DFT results

hybrid DFT (HSE06) run on SiO₂ on a Si(110) substrate, Si dangling bond (backed by three Si, a centre of the Pb family) near the interface, 1.0 Å on the silicon side of interface no. 1 (remark: one site in one model) finished: integrated spin density in charge state -1 = 0.00 μB, closest-neighbor bond length of the Si atom, to another Si, charge state -1 = 2.349 Å, Q(Si) from IAO analysis, charge state -1 = -0.35 e
CCSD(T)//ωB97X-D3(BJ) run on electron-attachment-induced fragmentation of vapor-phase BCl₂I into BCl₂⁻ and neutral I (remark: not checked against measurements) finished: 0 K thermochemical limit for the reaction = 1.93 eV
DFT (r2SCAN) run on Nb segregated to the coincidence interface between Mo(110) and Ru(0001), substituting on the most compressed Mo site, one solute atom per 1.05 nm², matched at 15:16 surface cells, rotated by 24.7°, Ru strained by 3% and 0.9% (remark: not checked against measurements; an idealized interface, with no sites tried inside the Ru) finished: solute segregation energy, referenced to a substitutional site in bulk Mo (negative values favour segregation) = 0.03 eV
B3LYP-D4/C-PCM with no outer waters run on [Al(HO₂)₂(H₂O)₄]⁺(aq), octahedral, singlet, ligand bound by 2 O, protonated at O ×2; ligand, in any protonation state: peroxide finished: Al–ligand bond length (O donor) = 1.840 Å, shortest Al–OH2 bond length = 1.949 Å, length of the longest aluminum–water bond = 1.970 Å
rev-vdW-DF2 on r²SCAN+rVV10 geometries run on phosphosilicate glass with one P to eight Si (modelled as Si32P4O74), reaction P=O + HF → P(F)-OH of one molecule with one P=O bond, at one 1.45 Å bond picked as typical, with the attacked P bonded to O at 1.45, O at 1.57, O at 1.57 and O at 1.58 Å, and the double bond's O to 1 P (remark: the same calculation in r2SCAN+rVV10 missed its lab check on reaction energies; the glass is a bond-switching model) finished: net reaction energy E_rxn (reference: molecule in vacuum and empty glass matrix, negative values favorable) = 0.08 eV
r²SCAN+rVV10 run on TiCl4 adsorbed on amorphous InGaZnO4 with 6.9 OH per nm², coverage 0.86 per nm², intact (remark: one small patch, and a learned potential made the glass; the surface is metastable, as it has a lower form; a bond of the surface opens) finished: shortest interfacial Cl-In bond, adsorbate Cl to substrate In = 2.52 Å, shortest interfacial Ti-O bond, adsorbate Ti to substrate O = 1.69 Å, O-H(surf)···Cl hydrogen bond length (shortest, H···Cl) = 2.42 Å, largest change in titanium-chlorine bond length on adsorption = 0.317 Å
ωB97M-V/SMD//B3LYP-D4 run on third intermediate in the aqueous cleavage of the Ge-Si bond of Ge(OH)2F-SiH3 (a cluster model of SiGe) by HF2⁻, 3 further explicit waters, etchant at 1 mol/L, associative path; at this point: with the bond broken and a new group on the center finished: intrinsic atomic orbital (IAO) charge on the Ge center = 1.89 e, IAO-derived partial atomic charge on the Si being displaced = -0.27 e
RPBE ΔSCF on r²SCAN+rVV10 geometries run on Ru(0001) (clean surface), O atom (in OH; bonded to H, and to 3 Ru of the surface) of the adsorbed product of the step H2O → OH* + H* (H2O dissociates at a bond to H), 0.99 nm⁻² coverage (remark: not checked against measurements; the product may have lower forms) finished: O 1s binding energy shift relative to O bonded to 2 H in gas-phase H₂O, with the work function of the adsorbate-free surface added = -3.57 eV
ωB97M-V//ωB97X-D3(BJ) run on gas-phase dissociation Ta(vinyl)Cl4⁺ (rearranged) → TaCl4⁺ + C2H3 (remark: not checked against measurements) finished: reaction energy for dissociation at 0 K = 1.07 eV
PBE0-D3(BJ) run on gas-phase reaction AsH2(SH) → AsH + H2S (remark: not checked against measurements) finished: ΔH_rxn at 298 K = 170.1 kJ/mol, reaction entropy ΔSr (298 K, 1 bar) = 132 J/(mol K)
rev-vdW-DF2 run on the reaction Ni(dmap)2* → Ni(CH3N(CH3)CH2C(CH3)O)(dmap)* + H* on Ni/Si-terminated NiSi(111), dmap: 1-dimethylamino-2-propoxide finished: breaking C-H bond distance at the TS = 1.98 Å, ν‡ (magnitude of the imaginary frequency, fixed slab) = 111 1/cm, q_Bader(ads) at the TS = -0.44 e, zero-point energy contribution to the forward activation barrier = -0.19 eV
RPBE on r²SCAN+rVV10 geometries run on one Ag atom on free-standing graphene with a six-atom hole (one ring) whose 6 rim atoms each carry one F (remark: not checked against measurements) finished: energy barrier for passing through the monolayer from the landing site = 2.32 eV
rev-vdW-DF2 run on α-Al₂O₃(0001) (hydroxylated, bridging OH: 15.3 nm⁻²), band of the bend of OH bonded to two Al (the 2nd highest in wavenumber of 3 such; 2 modes per cell) at the reacting site before the step O-H* + MoCl5 → O-MoCl4* + HCl, 1.4 nm² supercell (remark: not checked against measurements; less sure, as it couples to atoms that were held) finished: IR intensity per cell with the field normal to the surface = 1.2 km/mol
CCSD(T)//ωB97X-D3(BJ) run on cleavage of the SO₂–OH bond in gas-phase SO₂(OH) (remark: not checked against measurements) finished: bond dissociation energy (BDE) at 0 K = 1.07 eV
DD-PBE0 run on N on O's site in amorphous In-Ga-Zn oxide (In:Ga:Zn = 1:4:1), at an O site originally bonded to Ga at 1.91 Å, Zn at 1.92 Å, In at 2.44 Å (remark: a learned potential made the glass; not checked against measurements, and a related check on crystals missed; one site in one model) finished: (-/+) level's depth below the conduction band minimum = 1.54 eV, (-/+) level relative to the valence band maximum = 2.73 eV
ωB97M-V/SMD//B3LYP-D4 run on the first intermediate in the aqueous cleavage of the Si-N bond of Si(NH2)2(OH)-N(SiH3)2 (a cluster model of silicon nitride) by acid hydrolysis with H3O⁺, 3 further explicit waters, etchant at 1 mol/L, associative path; at this point: adduct finished: Si(central)–N(leaving) Wiberg index = 0.69, intrinsic atomic orbital (IAO) charge on the Si center = 1.76 e, IAO-derived partial atomic charge on the N being displaced = -1.34 e
DFT (PBEsol) run on H diffusion along the Σ9 (114)[1-10] symmetric tilt grain boundary in bcc Mo (remark: the same calculation in r2SCAN missed its lab check) finished: energy of substitutional H above the most favourable H configuration there = 1.53 eV, energy penalty for interstitial occupancy by H relative to its most stable state there = 0.00 eV
transition-state theory with Eckart tunneling on PW6B95-D3(BJ)//ωB97X-D3(BJ) run on the gas-phase silylation Rh(acac)(cod) + SiH4 → Rh(SiH3)(cod) + Hacac, Hacac: acetylacetone (enol), acac: acetylacetonate, cod: 1,5-cyclooctadiene (remark: not checked against measurements) finished: log₁₀ of the second-order rate constant (cm³ molecule⁻¹ s⁻¹) in the infinite-pressure limit at 100 °C = -27.6, log₁₀ of the second-order rate constant (cm³ molecule⁻¹ s⁻¹) in the infinite-pressure limit at 200 °C = -24.4, log₁₀ of the second-order rate constant (cm³ molecule⁻¹ s⁻¹) in the infinite-pressure limit at 300 °C = -22.3, log₁₀ of the second-order rate constant (cm³ molecule⁻¹ s⁻¹) in the infinite-pressure limit at 400 °C = -20.7
PBEsol on HSE06 geometries run on gallium(III) nitride (GaN), Fe–vacancy complex (Fe_Ga–V_N), charge +1, spin 5/2, about Cs symmetry, nucleus: Ga with 4 N at 1.94 to 1.95 Å, 3.19 Å from the atom with the most spin, mean of 2 alike (remark: the sign means little, as η is near 1) finished: ⁶⁹Ga nuclear quadrupole coupling eQV_zz/h = 4.66 MHz
B2GP-PLYP-D3(BJ)//ωB97X-D3(BJ) run on the gas-phase dissociative ionization e⁻ + TaF4(NHMe) → TaF3(NHMe) + F⁺ + 2 e⁻ (remark: not checked against measurements) finished: 0 K thermochemical limit for the reaction = 23.68 eV
transition-state theory on rev-vdW-DF2//r²SCAN+rVV10 run on amorphous SiO₂ with 4.1×10¹⁴ OH/cm², bis(cyclopentadienyl)ruthenium adsorbed on a full inhibitor layer of bis(dimethylamino)dimethylsilane (bound by SiMe2(NMe2)2 + H* → SiC4H12N* + C2H7N; 2.1 per nm²), 1.45 nm² periodic slab, gas held at 10 Pa (remark: not checked against measurements; one patch of a glass that a learned potential made; the slab has a lower form; with estimated vibrations) finished: log10 of the equilibrium fractional coverage of the molecular (non-dissociated) precursor state at 250 °C, ignoring its reactions = -6.5
DFT (r2SCAN) run on interstitial O in amorphous In-Ga oxide (In:Ga = 3:1), charge 0, as a peroxide ion, with O bonded to In at 2.12 Å, In at 2.13 Å, In at 2.63 Å, and O bonded to In at 2.16 Å, In at 2.41 Å, In at 2.54 Å (remark: a learned potential made the glass) finished: interatomic distance in the O–O bond = 1.479 Å, highest harmonic vibrational frequency of the defect atoms (host fixed) = 897 1/cm, average Bader charge of those O atoms = -0.72 e
r²SCAN+rVV10 run on clean Si(001)-2×1, band of the bend of GeH bonded to three Si (2 modes per cell) at the reacting site after the step AsH3(g) → AsH2* + H* (at neighbouring atoms of two dimers in one row (bare Ge and bare Ge)), 2.4 nm² cell (remark: the product may have lower forms) finished: harmonic vibrational frequency (intensity-weighted average) = 560 1/cm, harmonic wavenumber after deuteration (H → D) = 399 1/cm
DFT (r2SCAN) run on an N dangling bond (backed by two Si) with added H near the interface of Si3N4 on Si(001), 0.1 Å into the Si from interface 2 (remark: one site in one model; a lower structure may be missing; the same calculation in HSE06 missed its lab check) finished: Eb vs. free H atom (EF = EV of Si, positive if bound) = 4.01 eV, dissociation energy to release a free H atom with the Fermi level at midgap of Si (positive if bound) = 3.63 eV, BE relative to gas-phase atomic H (EC − EF = 0 in Si, positive = favorable binding) = 3.25 eV
ωB97M-V without VV10//ωB97X-D3(BJ) run on gaseous GaH2(NHtBu), name: (tert-butylamido)dihydridogallium (remark: not checked against measurements) finished: orientationally averaged static electronic polarizability = 13.5 Å^3
B2GP-PLYP-D3(BJ)//ωB97X-D3(BJ) run on the gas-phase ion-pair formation e⁻ + AlCl2(dmae) → AlCl(dmae)⁺ + Cl⁻ + e⁻, dmae: 2-dimethylaminoethoxo (remark: not checked against measurements) finished: 0 K thermochemical limit for the reaction = 7.40 eV
B3LYP-D4/C-PCM run on first intermediate in the aqueous cleavage of the Si-Si bond of SiH3-SiH3 (a cluster model of silicon) by F⁻, 3 further explicit waters, etchant at 1 mol/L, associative path; at this point: adduct finished: internuclear distance of the scissile Si–Si bond to the leaving group = 2.348 Å, new Si–F bond length = 1.912 Å, angle of the new bond relative to the bond to the leaving group = 91 degrees
ωB97M-V/SMD//B3LYP-D4 run on aqueous cleavage of the Si-Ge bond of Si(OSiH3)3-GeH3 (a cluster model of SiGe under its native oxide) by HF, microsolvated by 3 extra waters, 1 mol/L etchant, associative route (remark: this method missed its lab check; ωB97M-V's barriers for Ge and SiGe are far above those from measured etch rates) finished: Gibbs energy of activation at 25 °C taken as the largest increase from the reactants or any preceding minimum = 77.6 kJ/mol, common logarithm of the transition-state theory (TST) rate per bond per second in 1 molar etchant at 25 °C = -0.8, common logarithm of the per-bond second-order rate constant k2 in L mol⁻¹ s⁻¹ (Eyring theory, 25 °C, infinite dilution) = -0.8
rev-vdW-DF2 run on breakup of surface-bound Al(CH₃CH(CH₂)CH₃)Cl into AlCl and CH₃CH(CH₂)CH₃ adsorbates on aluminum-terminated gamma-TiAl(110) (remark: this method puts whole depositions too far uphill) finished: reaction energy with each species adsorbed separately = 0.39 eV
PBE0-D3(BJ)/SMD//B3LYP-D4 with no outer waters and a literature proton hydration energy run on complexation equilibrium [AsCl₂(OH)] + H⁺ + Cl⁻ ⇌ [AsCl₃] + H₂O in aqueous medium (remark: not checked against measurements, and ωB97M-V/SMD's mean absolute error on binding constants is 8.1 log units) finished: logarithmic equilibrium constant log K at 25 °C = 3.4
DFT (PBEsol) run on grain boundary diffusion of S along the Σ5 (310)[001] symmetric tilt grain boundary in fcc Cu (remark: the same calculation in r2SCAN missed its lab check) finished: E_segr vs the solute in its ground-state site in bulk Cu (<0 = bound) = -0.93 eV
PBE0-D3(BJ)//ωB97X-D3(BJ) run on reaction FeCl(CO)₄(g) + e⁻ → FeCl(CO)₃(g) + CO⁺(g) + 2e⁻ (remark: not checked against measurements; a ground state's spin is unsure) finished: 0 K thermochemical limit for the reaction = 15.02 eV